First-principles data

compound	symmetry	case	functional	remark	result
C4H15B11Br6Si	P-1	-	PBEsol+D3	-	electron effective mass 1.07 m_e
TiCr2AlC2	P6_3/mmc, #194	-	DFT-r2SCAN	doubtful: it includes the strain energy of another functional's geometry	enthalpy of formation -0.42 eV atom⁻¹
Cr8Ni	I4/mmm, #139	-	DFT-r2SCAN	-	DOS near EF (about ±0.2 eV) 1.101 states/eV per atom
PbAu2SiS4	I222, #23	-	PET-MAD-S 1.6 (machine-learned potential)	-	enthalpy of formation -0.47 eV atom⁻¹
C2H6Ca	P2_1/c, #14	-	r²SCAN+D3(BJ)	-	electron effective mass 0.76 m_e
TiNi7	P-6m2, #187	-	AM05	-	magnetic moment per atom 0.16 Bohr magnetons per atom
Pt3Ir2Co5	P3m1	+0.75% biaxial strain in the (0001) plane	DFT-r2SCAN	-	volume 13.3 A^3/atom
Hf4CO	I4_1md, #109	-	DFT-r2SCAN	-	DOS near EF (about ±0.4 eV) 0.385 states/eV per atom; relative energy vs. the Cmmm polymorph -4.97 meV atom⁻¹